First-principles data

Formula	Symmetry	System	Functional	Remark	Result
In5CoYb	P4/mmm	-	r2SCAN+rVV10	doubtful: the average over energy may be far from the value at the Fermi level itself, and can even change the other way	DOS near EF (about ±0.4 eV) 1.388 states/eV per atom
Ca2YCu2	P4/mbm	-	r2SCAN+rVV10	-	DOS near EF (about ±0.4 eV) 0.683 states/eV per atom
ordered Hf0.5Ti0.5WO4	Imm2	-	TM	-	DOS near EF (about ±0.4 eV) 0.416 states/eV per atom
InPt9TiHf	I4/mmm	-	DFT (r2SCAN)	-	DOS near EF (about ±0.4 eV) 0.393 states/eV per atom; energy relative to the composition-weighted average of Ti2Pt9In and Hf2Pt9In in their P4/mmm forms 5.664 meV per atom
Rh4CuNiAl6	C2/m	-	MS-PBEl	doubtful: the cells may differ in a second way, such as a distortion that only some of them made, so their differences needn't come from the stated change	DOS near EF (about ±0.4 eV) 0.377 states/eV per atom
Sn3Te4	R-3m	neutral Ne_i, 28 atoms per supercell	rVV10	doubtful	DOS near EF (about ±0.4 eV) 0.552 states/eV per atom
Si8C7Ge	Pmm2	N_C (site 2 of 5), substitution level 1/14	DFT-PBEsol	-	DOS near EF (about ±0.4 eV) 0.111 states/eV per atom
NbRu2Al	Fm-3m	-	vdW-DF	-	DOS near EF (about ±0.4 eV) 0.125 states/eV per atom
Au3MnLa2Ge4	P-4m2	-	hybrid DFT (HSE06)	-	DOS near EF (about ±0.4 eV) 0.248 states/eV per atom; near-EF spin polarization 8.76 %; highest spin moment of any atom 4.314 μ_B
Sn15LiRh8	Imm2	-	DFT (LDA)	-	DOS near EF (about ±0.4 eV) 0.433 states/eV per atom
WTa2CN2	P3m1	neutral Ta_W, 24 atoms per supercell	MN12-L	-	DOS near EF (about ±0.4 eV) 0.194 states/eV per atom
ScSrSb	I4/mmm	neutral Vac_Sb, 30 atoms per supercell	DFT (r2SCAN)	-	DOS near EF (about ±0.4 eV) 1.083 states/eV per atom
Zn9Mg2Sr	C2/m	neutral Vac_Zn (site 2 of 3), 36 atoms per supercell	HISS	-	DOS near EF (about ±0.4 eV) 0.247 states/eV per atom
Hf3Rh2Al3	P-62m	In substituting for Al, 1 in 9	DFT-PBEsol	-	DOS near EF (about ±0.4 eV) 0.503 states/eV per atom
Sc3S4	Cmmm	P_S (4-fold site), P doping level: 12.5%	LAK	-	DOS near EF (about ±0.4 eV) 0.183 states/eV per atom
ZnAuPd2	P4/mmm	-	DFT (r2SCAN)	-	DOS near EF (about ±0.4 eV) 0.246 states/eV per atom
PdTi6Sb	Pm-3	-	WC	-	DOS near EF (about ±0.4 eV) 1.198 states/eV per atom
fcc Ti	-	-	DFT (r2SCAN)	-	DOS near EF (about ±0.4 eV) 1.556 states/eV per atom
Zr3MgN	Cmcm	-	r2SCAN+D3(BJ)-ATM	-	DOS near EF (about ±0.4 eV) 0.600 states/eV per atom
Ag	Fm-3m	Zr_Ag, substitution level 1/27	SCAN+rVV10	doubtful	DOS near EF (about ±0.4 eV) 0.381 states/eV per atom
TiCo2NiSi2	Pmn21	-	TM	-	DOS near EF (about ±0.4 eV) 0.755 states/eV per atom
PdTe2	P-3m1	I_Te, I doping level: 5.56%	DFT-PBEsol	-	DOS near EF (about ±0.4 eV) 0.487 states/eV per atom
AuPt5	P4/mmm	Ni_Pt (site 3 of 3), substitution level 1/20	DFT (r2SCAN)	-	DOS near EF (about ±0.4 eV) 1.193 states/eV per atom; near-EF spin polarization -11.14 %; total magnetic moment per cell 4.183 μ_B; highest spin moment of any atom 1.141 μ_B
Mo2Ti	I4/mmm	-	DFT-PBEsol	-	DOS near EF (about ±0.4 eV) 0.863 states/eV per atom
PtIrCu2Al6	Cm	-	BEEF-vdW	-	DOS near EF (about ±0.4 eV) 0.207 states/eV per atom
Ag2Ca4Sr	P21/m	-	DFT (r2SCAN)	-	DOS near EF (about ±0.4 eV) 0.810 states/eV per atom
Sb3Se2	R-3m	-	rVV10	-	DOS near EF (about ±0.4 eV) 0.546 states/eV per atom
In6Pd6Ca	C2/m	neutral Vac_Pd (site 1 of 2), 26 atoms per supercell	vdW-DF3-opt2	-	DOS near EF (about ±0.4 eV) 0.473 states/eV per atom
AuLaAs	P3m1	neutral As_Au, 27 atoms per supercell	DFT (r2SCAN)	doubtful: a reported test of magnetic order or of stability may not show what is said of it	DOS near EF (about ±0.4 eV) 0.375 states/eV per atom
TiTaN	P3m1	-	hybrid DFT (HSE06)	-	DOS near EF (about ±0.4 eV) 0.229 states/eV per atom
Sn2Ni9W	P4/mmm	Zn_Sn, substitution level 1/8	DFT-PBEsol	-	DOS near EF (about ±0.4 eV) 0.730 states/eV per atom
Ga2Zn5La	Immm	Sn_Ga, substitution level 1/8	r2SCAN+D3(BJ)-ATM	-	DOS near EF (about ±0.4 eV) 0.251 states/eV per atom